DFT results

AM05+U+SOC run on Sc3Fe4Ge2Si2 in Immm (remark: not the ground state) finished: density of states within about 0.4 eV of the Fermi level = 0.917 states/eV per atom, largest spin moment on one atom = 1.522 μB, largest orbital moment on one atom, in size = 0.062 μB
DFT (PBEsol) run on InAl2Sb3 in Cc, (0 1 0) facet, 6.7 Å film finished: surface energy = 0.6 J/m²
r²SCAN+rVV10 run on Ag6InSb in P4/mmm, neutral In interstitial, 32-atom cell, from the pure elements (remark: doubtful: it includes the strain energy of another functional's geometry) finished: formation energy = 1.8 eV
DFT (PBEsol) run on LaCoGeN in P4/nmm, (100) surface, 5.7 Å film finished: density of states within about 0.2 eV of the Fermi level = 0.711 states/eV per atom, spin polarisation near the Fermi level = -33.41 %, largest spin moment on one atom = 0.735 μB
r²SCAN+rVV10 run on YCo4Al in P-6m2, Rh_Co defect (6-fold site), 1 in 24 finished: density of states within about 0.4 eV of the Fermi level = 0.760 states/eV per atom, spin polarisation near the Fermi level = -48.52 %, net spin moment of the cell = 32.26 μB, largest spin moment on one atom = 1.805 μB
DFT (r2SCAN) run on Sc2TiMnSi2 in P-4m2 (remark: doubtful) finished: lattice constant a = 3.846 Å, lattice constant c = 7.041 Å
BEEF-vdW run on Ti6Al2N in P-3m1, Ga_Al defect, 1 in 6 finished: density of states within about 0.4 eV of the Fermi level = 1.018 states/eV per atom
hybrid DFT (HSE06) run on Cd7ZnS8 in Imm2, neutral Va_Cd defect (site 3 of 4), 32-atom cell finished: calculated widest gap near the Fermi level = 1.193 eV, calculated gap between filled and empty levels = 0.000 eV
DFT-LDA run on Ca2Pd2In3, (110) film, about 8 Å thick (on the ordered crystal's own axes), with Ba for the outermost Ca (remark: doubtful) finished: density of states within about 0.2 eV of the Fermi level = 0.549 states/eV per atom
DFT (r2SCAN) run on LiLaGe2 in Pnma, neutral Li vacancy, 32-atom cell, from the pure elements finished: formation energy = 1.2 eV
BEEF-vdW run on LaCoNiP2 in I-4m2, (1 0 0) facet, 7.6 Å film finished: density of states within about 0.2 eV of the Fermi level = 0.750 states/eV per atom, largest spin moment on one atom = 0.003 μB
HSE06+D3 run on VCdI4 in C2/m finished: largest spin moment on one atom = 2.679 μB